| compound | case | functional | remark | log10 k at 100 °C (high-pressure limit, k in cm³ molecule⁻¹ s⁻¹) | log10 k at 200 °C (high-pressure limit, k in cm³ molecule⁻¹ s⁻¹) | log10 k at 300 °C (high-pressure limit, k in cm³ molecule⁻¹ s⁻¹) | log10 k at 400 °C (high-pressure limit, k in cm³ molecule⁻¹ s⁻¹) |
|---|---|---|---|---|---|---|---|
| gas-phase reaction C6H5NH2 + Si(OH)3(Si(OH)3) → SiH(OH)3 + Si(OH)3(NHC6H5) | second reactant: a molecular model of an oxygen vacancy, which is an Si-Si bond; surface modeled: silica | transition-state theory with Eckart tunneling on ωB97M-V//ωB97X-D3(BJ) | not checked against measurements; another path may be far faster | -30.9 | -28.0 | -26.1 | -24.7 |